Simulation summary

Task: estimate the ωB97M-V//ωB97X-D3(BJ) result for the gas-phase protolysis Cu(hfac)(vtms) + HCl → Cu(vtms)Cl + Hhfac (Hhfac: hexafluoroacetylacetone (enol), hfac: hexafluoroacetylacetonate, vtms: vinyltrimethylsilane, SiC5H12) (remark: this method missed its lab check on transition metals' reaction enthalpies).
Answer: H(products) − H(reactants) at 298 K 16.7 kJ mol⁻¹, free enthalpy of reaction ΔrG at 100 °C and 1 bar -2.9 kJ mol⁻¹, free enthalpy of reaction ΔrG at 200 °C and 1 bar -8.5 kJ mol⁻¹, free enthalpy of reaction ΔrG at 300 °C and 1 bar -14.0 kJ mol⁻¹ and free enthalpy of reaction ΔrG at 400 °C and 1 bar -19.5 kJ mol⁻¹

Task: estimate the DFT-r2SCAN result for interstitial H in amorphous In-Ga-Zn-O with an In:Ga:Zn atomic ratio of 4:2:3 (two H–In bonds (1.87 Å, 1.91 Å), first O neighbour of H at 2.65 Å, defect in the -1 charge state) (remark: a learned potential made the glass; this method's wavenumbers just missed their lab check).
Answer: ω_max of H (harmonic) 1515 cm^-1 and H Bader charge -0.43 e

Task: estimate the transition-state theory on optB88-vdW//r²SCAN+rVV10 result for the reaction [C2H3O2]* + Ta(NMe2)5 → NMe2* + [C2H3O2]Ta(NMe2)4 (Ta(NMe2)5 = pentakis(dimethylamido)tantalum) at a full inhibitor layer of acetic acid (bound by AcOH + OH* → C2H3O2* + H2O; 3.4 per nm²) on a-SiO₂ (4.1 OH/nm²) (lateral cell area 1.45 nm², under 10 Pa of gas) (remark: not checked against measurements; from a constrained structure, not a true saddle; one patch of a glass that a learned potential made; the slab has a lower form; with estimated vibrations).
Answer: log10 of the first-order rate constant for reaction of the adsorbed species, in s⁻¹, at 250 °C -8.2

Task: estimate the r²SCAN + Boltzmann transport with a constant relaxation time result for orthorhombic Y₃Cu₄Sn₄ (Immm) (r2SCAN-optimized geometry with lattice parameters a < b < c) (remark: this method missed its lab check on Hall coefficients for a constant mean free path; so anisotropic that a polycrystal's value can lie far from the mean).
Answer: low-field Hall coefficient R0 for H ∥ a at T = 295 K 5.68 ×10⁻¹⁰ m³/C, low-field Hall coefficient R0 for H ∥ b at T = 295 K 1.05 ×10⁻¹⁰ m³/C, RH (ordinary, B → 0, B ∥ c, T = 295 K, negative if electron-like) 12.8 ×10⁻¹⁰ m³/C and ordinary Hall coefficient R0 in the weak-field limit at 295 K, averaged over directions (negative for electron-like carriers) 6.51 ×10⁻¹⁰ m³/C

Q: What does r²SCAN+rVV10 give for PhSH adsorbed on bare monoclinic WO3(001) (molecular adsorption, coverage 0.92 nm⁻²)?
A: The deformation energy of the surface is 0.17 eV, the adsorbate deformation energy is 0.02 eV, the E_int between the deformed adsorbate and surface is -1.27 eV and the nonlocal dispersion contribution to the adsorption energy is -0.44 eV.

Q: What does r²SCAN with half a core hole give for an O atom (neighbours In at 2.08 Å (which has 5 O), In at 2.11 Å (6 O), In at 2.14 Å (5 O)) in amorphous InGaZnO_x (In/Ga/Zn molar ratio 2/1/1) (defect-free quenched configuration #1, spectral broadening 1 eV, measured ZnO peak used as the energy calibration standard) (remark: such values missed their lab check; a learned potential made the glass)?
A: The oxygen K-edge XAS onset (0.25 Mb cross-section threshold) is 531.52 eV, the center of gravity of the O K-edge absorption from 528 to 548 eV is 538.55 eV, the X-ray absorption peak energy Ep (O K edge, 1st of 2 peaks) is 533.6 eV and the position of the 2nd of 2 oxygen K-edge absorption peaks is 540.1 eV.

Q: What does scalar-relativistic r²SCAN give for an isolated pair of neutral Rb and Ag atoms (lowest electronic state found, spin-unrestricted) (remark: spin-contaminated, so the true ground state's may differ)?
A: The net number of unpaired electrons at 0.35 Å is 0.00.

Q: What does transition-state theory on r²SCAN+rVV10 give for the reaction [C5H7O2]* + MoO2Cl2 → Cl* + [C5H7O2]MoO2Cl* at a full inhibitor layer of acetylacetone (enol) (bound by Hacac + OH* → C5H7O2* + H2O; 2.0 per nm²) on a-TiO₂ (4.1 OH/nm²) (lateral cell area 1.46 nm², under 10 Pa of gas) (remark: not checked against measurements; from a constrained structure, not a true saddle; one patch of a glass that a learned potential made; the constraint may raise the top; the top lies beyond the product, and no barrier on the way was located; with estimated vibrations)?
A: The log10 of the prefactor of the reaction from the adsorbed state in s⁻¹ at 400 °C is 13.2.

Q: What does transition-state theory on ωB97M-V//r²SCAN+rVV10 give for butanethiol adsorbed on Si(100)-(2×1) with one Si–OH and one Si–H per dimer and all Si–OH sites along the same edge of the row (lateral cell area 1.18 nm², under 10 Pa of gas) (remark: not checked against measurements)?
A: The log10 θ_mol,eq (fractional, non-reactive) at 250 °C is -8.3.

Q: What does PBEsol on r²SCAN geometries give for Co impurity in cubic Nb (columbium) (Im3̄m) (remark: the same calculation in r2SCAN missed its lab check on differences between solutes)?
A: The equilibrium vacancy-mechanism diffusion activation energy Q, measured from its lowest-energy site is 4.15 eV.

Q: What does rev-vdW-DF2 give for the H-transfer step from adsorbed CH₃CHCH₂ to the Ru(0001) surface, CH₃CHCH₂* → CH₂CHCH₂* + H*?
A: The C-H separation at the saddle point for the dissociating bond is 1.45 Å, the TS imaginary mode frequency with a frozen slab (absolute value) is 820 cm^-1, the net QTAIM charge on the adsorbate in the transition state is -0.25 e and the change in forward activation energy on including zero-point energy is -0.11 eV.

Task: estimate the DFT-PBEsol result for adsorbed atomic Cl on the (100) surface of Cu (Fm-3m) (unreconstructed, with the step along [011], on the vicinal (9 -1 1) surface with terraces 11.4 Å wide, one Cl per 7.6 Å of step, with Cl at the step, bonded to 2 Cu of the step's edge and 2 Cu of the terrace) (remark: not checked against measurements).
Answer: energy relative to the most stable terrace site -0.05 eV

Task: estimate the transition-state theory on optB88-vdW//r²SCAN+rVV10 (no better than guessing on published processes) result for the initial uptake of (cyclopentadienyl)tris(dimethylamido)hafnium after the inhibitor pyrrole (100 Pa; a full layer wherever it stays) on clean W(110) surface versus an a-SiO₂ surface with 4.1 OH groups per nm² (at 10 Pa precursor) (remark: r2SCAN+rVV10 missed its lab check on sticking probabilities; first steps on ideal surfaces, not a film's selectivity; one patch of a glass that a learned potential made; the slab has a lower form; this approach missed its lab check on selectivity; uptake on SiO2 is rough; uptake on W(110) is rough).
Answer: lg of the substrate-to-substrate uptake rate ratio, W(110) divided by SiO₂, T = 150 °C -12.5, lg of the substrate-to-substrate uptake rate ratio, W(110) divided by SiO₂, T = 250 °C -12.2 and lg of the substrate-to-substrate uptake rate ratio, W(110) divided by SiO₂, T = 350 °C -12.0

Q: What does DFT-HSE06 give for a nearest-neighbor Sn_Ga–Va_Ga pair in wurtzite gallium mononitride (spin state with total moment 2 μB for defect charge 0 and 1 μB for defect charge -1) (remark: the carrier changes its orbital on the way; such barriers missed their lab check, and real ones can be far lower)?
A: The Marcus barrier for electron capture in charge state 0 is 0.52 eV and the Marcus activation energy for hole capture by the defect in charge state -1 is 0.38 eV.

Q: What does a collision-limit estimate on CCSD(T)//PBE0-D3(BJ) give for the gas-phase reaction Zr(tBu)Cl3 → ZrCl3 + tBu (remark: not checked against measurements)?
A: The log10 of an upper bound on the high-pressure rate constant in s⁻¹ at 200 °C is -9.3, the log10 of an upper bound on the high-pressure rate constant in s⁻¹ at 300 °C is -4.3 and the log10 of an upper bound on the high-pressure rate constant in s⁻¹ at 400 °C is -0.7.

Q: What does r²SCAN molecular dynamics give for one impact of a neutral 5 eV Ar atom on graphite (0001) (incidence angle 60° from the surface normal, impact parameters 1.80 and 0.95 Å to two top-layer C atoms, slab at 0 K) (remark: not checked against measurements; one trajectory, not a mean)?
A: The exit angle of the scattered Ar from the surface normal is 67 degrees and the angular deflection of the scattered argon from its initial direction is 53 degrees.

Task: estimate the B3LYP-D4/C-PCM result for the fifth intermediate in the aqueous cleavage of the Si-N bond of Si(NH2)F2-NH2 (a cluster model of silicon nitride) by acid hydrolysis with H3O⁺ (3 further explicit waters, etchant at 1 mol/L, associative path; at this point: adduct).
Answer: distance between the central Si and the leaving N 1.930 Å

Task: estimate the DFT-r2SCAN result for Au_Hf in monoclinic hafnium(IV) oxide (spin state with total moment 1 μB for defect charge 0 and 0 μB for defect charge -1) (remark: one charge is never the lowest (negative U); from an extrapolated curve; such barriers missed their lab check, and real ones can be far lower).
Answer: Marcus barrier for electron capture in charge state 0 2.11 eV

Task: estimate the ωB97M-V//PBE0-D3(BJ) result for the gas-phase reaction Y(iPr)Cl2 → YCl2 + iPr (remark: not checked against measurements).
Answer: bond strength as the dissociation enthalpy at T = 298 K 261.1 kJ mol⁻¹, free energy change ΔG for the reaction at 298 K, 1 bar 206 kJ mol⁻¹, free energy change ΔG for the reaction at 500 K, 1 bar 168 kJ mol⁻¹ and free energy change ΔG for the reaction at 700 K, 1 bar 130 kJ mol⁻¹

Task: estimate the DFT-HSE06 result for wz-Al₀.₆₇Sc₀.₃₃N:Zn,Ti with 4.17% Zn and 4.17% Ti as percentages of all cation sites (σ = 0, single SQS configuration, Al₂₈Sc₁₆Ti₂Zn₂N₄₈).
Answer: open-circuit LA velocity along c, vL^D 8.45 km s⁻¹

Q: What does B2GP-PLYP-D3(BJ)//ωB97X-D3(BJ) give for the gas-phase dissociative electron attachment e⁻ + CH2=CMeCOOMe → CH3OCO + CH3CCH2⁻ (parent molecule: methyl methacrylate) (remark: not checked against measurements)?
A: The thermochemical threshold Eth(0 K) is 3.73 eV.

Q: What does transition-state theory on r²SCAN+rVV10 give for the etch step (*Ge)(*GeH)2GeF + HF(g) + HF(g) → (*Ge)(*GeH)GeF2 + *GeH2 + HF(g) (HF breaking the Ge-Ge chain bond, with a second HF as the proton's relay) on H-terminated Ge(110) (one H per surface Ge atom) (lateral cell size: 1.36 nm²) (remark: this method missed its lab check on barriers)?
A: The log10 of the rate constant in s⁻¹ for reaction from the adsorbed state at 25 °C is -22.8, the log10 of the rate constant in s⁻¹ for reaction from the adsorbed state at 250 °C is -7.8 and the log10 of the rate constant in s⁻¹ for reaction from the adsorbed state at 600 °C is 0.2.

Task: estimate the PBE0-D3(BJ)//ωB97X-D3(BJ) result for the reaction SnF₄(C₂H₄)(g) + e⁻ → SnF₃(C₂H₄)⁺(g) + F⁻(g) + e⁻ (remark: not checked against measurements).
Answer: thermochemical threshold Eth(0 K) 9.28 eV

Task: estimate the binary-encounter-Bethe (BEB) theory on Hartree-Fock orbitals with an ωB97M-V threshold result for gaseous BeF2 (name: beryllium difluoride) (remark: not checked against measurements; its ionization threshold is unsure).
Answer: total electron ionization cross section at 20 eV 0.391 Å², total electron ionization cross section at 30 eV 1.50 Å², total electron ionization cross section at 50 eV 2.69 Å², total electron ionization cross section at 70 eV 3.21 Å², total electron ionization cross section at 100 eV 3.47 Å² and total electron ionization cross section at 200 eV 3.21 Å²

Task: estimate the PBEsol + defect scattering theory result for Ir_Al in hexagonal Al₃Ir (P6₃/mmc) (Al site, Wyckoff 2b) (remark: not checked against measurements; the lattice has imaginary phonons in one or more functionals).
Answer: average residual resistivity per at.% over crystal directions, dilute limit 92.9 μΩ cm per at.%

Q: What does PBEsol ΔSCF on r²SCAN+rVV10 geometries give for a Cl atom (in ClH2Si; bonded to Si, and to Zn of the surface) of reacted SiH2Cl2 (split into ClH2Si (on O and Zn) and Cl (on Ga)) on bare amorphous InGaZnO4 (coverage 0.86 per nm²) (remark: its lab check passed, but had no case like this; one small patch, and a learned potential made the glass; other products may be lower)?
A: The BE(Cl 2p3/2) relative to E_vac of the surface prior to adsorption (single-line experimental calibration) is 206.01 eV.

Task: estimate the transition-state theory with Eckart tunneling on r²SCAN-D4//ωB97X-D3(BJ) result for the gas-phase ligand-exchange reaction NbF₅ + SiCl₄ → NbClF₄ + SiCl₃F (remark: not checked against measurements).
Answer: common logarithm of the high-pressure limiting rate coefficient in cm³ molecule⁻¹ s⁻¹ at 100 °C -23.2, common logarithm of the high-pressure limiting rate coefficient in cm³ molecule⁻¹ s⁻¹ at 200 °C -21.4, common logarithm of the high-pressure limiting rate coefficient in cm³ molecule⁻¹ s⁻¹ at 300 °C -20.1 and common logarithm of the high-pressure limiting rate coefficient in cm³ molecule⁻¹ s⁻¹ at 400 °C -19.2

Q: What does HSE06 ΔSCF on r²SCAN geometries give for an In atom (with a share of the trapped electrons; neighbours O at 2.20, 2.20, 2.22 and 2.40 Å; nearest metal Ga at 2.91 Å; 1.76 Å from the defect) at an O vacancy (charge 0; the missing O was bonded to 1 In and 3 Ga; nearest metals In at 1.8 Å, Ga at 1.9 Å, Ga at 2.3 Å, Ga at 2.3 Å and Ga at 3.2 Å) in amorphous In-Ga oxide (In:Ga = 1:2) (remark: not checked against measurements; a learned potential made the glass)?
A: The ΔBE(In 3d) relative to the In mean in the defect-free film is -0.25 eV.

Q: What does transition-state theory on optB88-vdW//r²SCAN+rVV10 (no better than guessing on published processes) give for the initial uptake of MoCl5 after the inhibitor bis(dimethylamino)dimethylsilane (100 Pa; a full layer wherever it stays) on bare Co(0001) versus amorphous SiO2 with 4.1 OH per nm² (precursor at 10 Pa) (remark: r2SCAN+rVV10 missed its lab check on sticking probabilities; first steps on ideal surfaces, not a film's selectivity; one patch of a glass that a learned potential made; the slab has a lower form; this approach missed its lab check on selectivity)?
A: The lg of the substrate-to-substrate uptake rate ratio, Co(0001) divided by SiO₂, T = 250 °C is 6.6.

Task: estimate the r²SCAN+rVV10//rev-vdW-DF2 result for CO on NiAl(110) with mixed Al/Ni termination (periodic surface cell of 0.94 square nanometres) (remark: not checked against measurements; a forced packing, past saturation).
Answer: coverage-averaged adsorption energy at 14.9/nm², per adsorbate, negative when stable -0.74 eV and coverage-averaged adsorption energy at 17.0/nm², per adsorbate, negative when stable -0.47 eV

Q: What does rev-vdW-DF2 give for SiH* + * → H* + Si* on Si-terminated tetragonal WSi₂(112), with * a surface site (remark: not checked against measurements)?
A: The reaction energy relative to isolated adsorbed species, without coadsorbate interactions is -0.42 eV.

Q: What does HSE06 on r²SCAN+rVV10 geometries give for tetragonal (P42/nmc) Hf0.5Zr0.5O2 with Al on 6.25% of the cation sites and compensating vacancies on 1.56% of the O sites (clamped to the polar phase's (001) plane at +1% biaxial strain, in its own lowest orientation, one quasi-random Hf15Zr15Al2O63 cell) (remark: not checked against measurements; the tetragonal cell is distorted, and is tetragonal only on average)?
A: The theoretical bandgap energy (counting any defect levels) is 5.64 eV.